DFT results

Q: What does DFT-PBE give for an isolated sheet of tin(IV) sulfide?
A: The electron affinity is 5.23 eV.

Q: What does DFT-PBE give for LiMg (P-6m2) (on the lattice of LiCd)?
A: The density of states within about 0.2 eV of the Fermi level is 0.484 states/eV per atom and the mean Fermi velocity is 8.205 10⁵ m/s.

Q: What does DFT-PBE give for AgIn (P-6m2)?
A: The theoretical band gap is 0.00 eV.

Q: What does DFT-PBE give for ScGaN2 (P4/mmm)?
A: The volume is 10.8 Å³/atom.

Task: estimate the rev-vdW-DF2 result for 1T-PtSe2 (P-3m1) (-4.5% biaxial strain in the (0001) plane) (remark: doubtful: it relaxed to a cell whose proportions differ from the given one's by over 8%; without LO-TO splitting).
Answer: top optical phonon 230 cm-1

Task: estimate the DFT-PBE result for an isolated sheet of titanium trisulphide.
Answer: electron affinity 5.18 eV

Q: What does vdW-DF-C09 give for Hf4Al2CN (P-3m1)?
A: The density of states within about 0.2 eV of the Fermi level is 0.368 states/eV per atom.

Q: What does DFT-r2SCAN give for ZrCoP (F-43m)?
A: The theoretical band gap is 1.45 eV.

Task: estimate the PET-MAD-S 1.6 (machine-learned potential) result for TaSnPt2Te8 (P2/m).
Answer: energy of formation -0.32 eV/atom

Task: estimate the DFT-PBEsol result for Mo3InTe3 (P63/m) ((11-20) in-plane biaxial strain of +1%).
Answer: lattice constant c 4.609 Å, density 7.518 g/cm³, mean distance to the nearest neighbour 2.822 Å, shortest distance from Te to its first shell of neighbours 2.789 Å, longest distance from Te to its first shell of neighbours 2.870 Å and strain normal to the (11-20) plane -0.913 %
When unstrained Mo3InTe3 (P63/m) is measured, c = 4.591 Å.

Task: estimate the WC result for CoCuSi4 (R-3m).
Answer: theoretical band gap 0.00 eV

Task: estimate the DFT (LDA) result for titanium orthosilicate (P2) (remark: doubtful: it includes the strain energy of another functional's geometry).
Answer: energy of formation -3.10 eV/atom

Q: What does HSE06@PBE give for cesium tetrahydroaluminate (I-4m2)?
A: The theoretical smallest direct gap is 5.594 eV.

Q: What does DFT-r2SCAN give for CSi2O6 (C222)?
A: The energy of formation is -2.24 eV/atom.

Task: estimate the PET-OMat-S (machine-learned potential) result for GeSi7 (R3m) (uniaxially strained by +3% along [0001]).
Answer: energy relative to the unstrained cell 9.366 meV/atom and uniaxial stress, positive in tension 4.826 GPa

Task: estimate the DFT-PBE result for Ag3Co3Sn2 (R3m) (remark: doubtful).
Answer: density of states within about 0.2 eV of the Fermi level 0.714 states/eV per atom and spin polarisation near the Fermi level -40.44 %